DFT results

crystal  case  method  remark  initial-state In 1s binding-energy shift (relative to its element's mean in the defect-free film) [eV]  initial-state In 1s binding-energy shift (relative to the same atom without the defect) [eV]
amorphous In-Ga mixed oxide with a molar In-to-Ga ratio of 2:1  In atom (bonded to 4 O and 1 H; to 5 O without the defect; 1.90 Å from the defect) at an O vacancy holding one H (charge -1; as H on metal; the missing O was bonded to 2 In and 1 Ga; nearest metals Ga at 1.8 Å, In at 2.0 Å, In at 2.4 Å, In at 3.4 Å and In at 3.5 Å)  DFT-r2SCAN  not checked against measurements; a learned potential made the glass; it may ionize in a larger cell; metals trap two of the electrons, and in HSE06 such forms are almost never as stable as charge +1; includes a lasting rearrangement of the glass; without the cell's charged background, about 0.2 eV higher per unit of positive charge; with the core hole its sign may differ  0.59  0.47
amorphous In-Ga mixed oxide with a molar In-to-Ga ratio of 3:1  In atom (bonded to 5 O; 3.49 Å from the defect) at interstitial H (charge -1; as H on metal; nearest metals Ga at 1.6 Å, In at 2.3 Å, In at 3.0 Å, Ga at 3.4 Å and In at 3.5 Å)  DFT-r2SCAN  not checked against measurements; a learned potential made the glass; usually not the lowest form at this charge; includes a lasting rearrangement of the glass; without the cell's charged background, about 0.2 eV higher per unit of positive charge; with the core hole its sign may differ  0.37  -0.02
amorphous In-Zn mixed oxide with a molar In-to-Zn ratio of 5:1  In atom (with a share of the trapped electrons; neighbours O at 2.10, 2.15, 2.19, 2.33 and 2.60 Å; nearest metal In at 3.10 Å; 1.85 Å from the defect) at an O vacancy (charge 0; the missing O was bonded to 3 In; nearest metals In at 1.7 Å, In at 1.8 Å, In at 2.1 Å, In at 3.5 Å and In at 3.8 Å)  DFT-r2SCAN  not checked against measurements; a learned potential made the glass; it may ionize in a larger cell; with the core hole its sign may differ  0.36  0.45
low-density amorphous structure of InGaZnO4 at 5.53 grams per cubic centimetre  In atom (bonded to 5 O; 2.81 Å from the defect) at an O vacancy with one H 3.2 Å away (charge -1; as H on metal; the missing O was bonded to 3 In and 1 Ga; the metals nearest to the vacant site are Zn at 1.4 Å, In at 1.8 Å, In at 2.3 Å, Ga at 3.0 Å and Ga at 3.5 Å)  DFT-r2SCAN  not checked against measurements; a learned potential made the glass; metals trap two of the electrons, and in HSE06 such forms are almost never as stable as charge +1; includes a lasting rearrangement of the glass; without the cell's charged background, about 0.2 eV higher per unit of positive charge; with the core hole its sign may differ  0.06  -0.06
amorphous In-Zn oxide (In:Zn = 2:1)  In atom (bonded to 6 O; 3.60 Å from the defect) at interstitial H (charge -1; as H on metal; nearest metals In at 1.8 Å, In at 1.9 Å, Zn at 2.9 Å, In at 3.0 Å and In at 3.2 Å)  DFT-r2SCAN  not checked against measurements; a learned potential made the glass; usually not the lowest form at this charge; without the cell's charged background, about 0.2 eV higher per unit of positive charge; with the core hole its sign may differ  -0.38  -0.17
amorphous multicomponent oxide with In, Ga and Zn cations in a mole ratio of 4:1:1  In atom (bonded to 5 O; 3.61 Å from the defect) at an O vacancy (charge +2; the missing O was bonded to 4 In; nearest metals In at 2.0 Å, In at 2.6 Å, In at 2.6 Å, In at 2.7 Å and In at 3.6 Å)  DFT-r2SCAN  not checked against measurements; a learned potential made the glass; includes a lasting rearrangement of the glass; without the cell's charged background, about 0.2 eV higher per unit of positive charge; with the core hole its sign may differ  0.18  -0.05
amorphous In-Ga-Zn oxide (In:Ga:Zn = 3:2:1)  In atom (bonded to 5 O; 3.86 Å from the defect) at an O vacancy holding one H (charge +1; as H on metal; the missing O was bonded to 2 In, 1 Ga and 1 Zn; nearest metals In at 2.0 Å, In at 2.1 Å, Ga at 2.7 Å, Zn at 2.9 Å and Zn at 3.0 Å)  DFT-r2SCAN  not checked against measurements; a learned potential made the glass; without the cell's charged background, about 0.2 eV higher per unit of positive charge; with the core hole its sign may differ  0.32  -0.10
amorphous multicomponent oxide with In, Ga and Zn cations in a mole ratio of 3:1:1  In atom (bonded to 5 O; 3.70 Å from the defect) at interstitial H (charge -1; as a hydroxyl; nearest metals Ga at 2.5 Å, In at 2.6 Å, In at 2.7 Å, Zn at 2.8 Å and In at 2.8 Å)  DFT-r2SCAN  not checked against measurements; a learned potential made the glass; it may ionize in a larger cell; metals trap two of the electrons, and in HSE06 such forms are almost never as stable as charge +1; without the cell's charged background, about 0.2 eV higher per unit of positive charge; with the core hole its sign may differ  -0.12  -0.09
amorphous In-Zn mixed oxide with a molar In-to-Zn ratio of 1:2  In atom (bonded to 5 O; 3.49 Å from the defect) at an O vacancy holding one H (charge -1; as H on metal; the missing O was bonded to 2 In and 2 Zn; nearest metals Zn at 1.9 Å, In at 2.1 Å, Zn at 2.4 Å, In at 2.5 Å and Zn at 2.9 Å)  DFT-r2SCAN  not checked against measurements; a learned potential made the glass; it may ionize in a larger cell; metals trap two of the electrons, and in HSE06 such forms are almost never as stable as charge +1; includes a lasting rearrangement of the glass; without the cell's charged background, about 0.2 eV higher per unit of positive charge; with the core hole its sign may differ  0.07  0.12
amorphous multicomponent oxide with In, Ga and Zn cations in a mole ratio of 10:1:1  In atom (bonded to 6 O; 3.99 Å from the defect) at an O vacancy (charge +2; the missing O was bonded to 2 In and 1 Zn; nearest metals In at 2.4 Å, Zn at 2.5 Å, In at 2.6 Å, In at 3.3 Å and In at 3.6 Å)  DFT-r2SCAN  not checked against measurements; a learned potential made the glass; the structure isn't a minimum in HSE06; includes a lasting rearrangement of the glass; without the cell's charged background, about 0.2 eV higher per unit of positive charge; with the core hole its sign may differ  0.33  0.12
amorphous In2O3  In atom (bonded to 5 O; 3.99 Å from the defect) at an O vacancy with one H 3.3 Å away (charge -1; as H on metal; the missing O was bonded to 3 In; the metals nearest to the vacant site are In at 1.4 Å, In at 1.9 Å, In at 2.3 Å, In at 3.1 Å and In at 3.8 Å)  DFT-r2SCAN  not checked against measurements; a learned potential made the glass; metals trap two of the electrons, and in HSE06 such forms are almost never as stable as charge +1; without the cell's charged background, about 0.2 eV higher per unit of positive charge; with the core hole its sign may differ  -0.05  0.03